DFT results

With PBEsol, we obtain for ordered In2.5Al0.5N2P (P3m1) (under uniaxial strain of -2% in the [11-20] direction) a volume of 17 Å³ per atom.
With PBEsol, we obtain for MgSnF6 (P4/mmm) (P4/mmm ordered phase, 33% dissimilar pairs) a volume of 17 Å³ per atom.
Calculations on SrPbH2O2ClBr (P3m1) (under uniaxial strain of +1.6% in the [11-20] direction) with HSE06 yield a volume of 20 Å³ per atom.
With SOGGA, we obtain for TaCo (Pm-3m) (under biaxial strain of -3% in the (001) plane) (remark: not the ground state) a volume of 14 Å³ per atom.